DFT results

Calculations on FrCeCl5 (Immm) with r2SCAN+U yield an electron density-of-states effective mass of 41 m₀, a 300 K effective density of conduction-band states N<sub>C</sub> of 6.6e+21 cm⁻³, an energy of the next conduction band above the lowest one of 0.00 eV, an effective mass of holes of 5.5 m₀, an effective hole mass for density of states calculations of 8.7 m₀ and an effective density of states in the valence band at 300 K of 6.4e+20 cm⁻³. Calculations on AcRhTeO<sub>6</sub> (No. 149) with r2SCAN meta-GGA yield an electron density-of-states effective mass of 3.2 m₀, a 300 K effective density of conduction-band states N<sub>C</sub> of 1.4e+20 cm⁻³, an energy of the next conduction band above the lowest one of 0.38 eV, an effective mass of holes of 7.2 m₀, an effective hole mass for density of states calculations of 13 m₀ and an effective density of states in the valence band at 300 K of 1.2e+21 cm⁻³. With r2SCAN+rVV10, we obtain for LaZnAsSe (No. 166) an electron density-of-states effective mass of 0.46 m₀, a 300 K effective density of conduction-band states N<sub>C</sub> of 7.9e+18 cm⁻³, an energy of the next conduction band above the lowest one of 1.27 eV, an effective mass of holes of 0.85 m₀, an effective hole mass for density of states calculations of 1.4 m₀ and an effective density of states in the valence band at 300 K of 4.2e+19 cm⁻³. Calculations on C<sub>12</sub>H<sub>18</sub> (No. 148) with r2SCAN+rVV10 yield an electron density-of-states effective mass of 15 m₀, a 300 K effective density of conduction-band states N<sub>C</sub> of 1.5e+21 cm⁻³, an energy of the next conduction band above the lowest one of 0.18 eV, an effective mass of holes of 1.6 m₀, an effective hole mass for density of states calculations of 4.7 m₀ and an effective density of states in the valence band at 300 K of 2.6e+20 cm⁻³. With r2SCAN+rVV10, we obtain for CaYAuTe<sub>3</sub> (No. 62) an electron density-of-states effective mass of 0.95 m₀, a 300 K effective density of conduction-band states N<sub>C</sub> of 2.3e+19 cm⁻³, an energy of the next conduction band above the lowest one of 0.00 eV, an effective mass of holes of 0.49 m₀, an effective hole mass for density of states calculations of 0.81 m₀ and an effective density of states in the valence band at 300 K of 1.8e+19 cm⁻³. With r2SCAN meta-GGA, we obtain for YAgS<sub>2</sub> (No. 156) an electron density-of-states effective mass of 2.7 m₀, a 300 K effective density of conduction-band states N<sub>C</sub> of 1.1e+20 cm⁻³, an energy of the next conduction band above the lowest one of 1.55 eV, an effective mass of holes of 1.1 m₀, an effective hole mass for density of states calculations of 4.4 m₀ and an effective density of states in the valence band at 300 K of 2.3e+20 cm⁻³. Calculations on LiSc<sub>2</sub>Br<sub>6</sub> (No. 15) with r2SCAN+rVV10 yield an electron density-of-states effective mass of 3.2 m₀, a 300 K effective density of conduction-band states N<sub>C</sub> of 1.5e+20 cm⁻³, a ΔE to next CB (same spin) of 0.06 eV, an effective mass of holes of 12 m₀, an effective hole mass for density of states calculations of 15 m₀ and an effective density of states in the valence band at 300 K of 1.5e+21 cm⁻³. Calculations on YAgOTe (No. 129) with r2SCAN meta-GGA yield an electron density-of-states effective mass of 0.61 m₀, a 300 K effective density of conduction-band states N<sub>C</sub> of 1.2e+19 cm⁻³, an energy of the next conduction band above the lowest one of 0.00 eV, an effective mass of holes of 0.50 m₀, an effective hole mass for density of states calculations of 2.8 m₀ and an effective density of states in the valence band at 300 K of 1.2e+20 cm⁻³.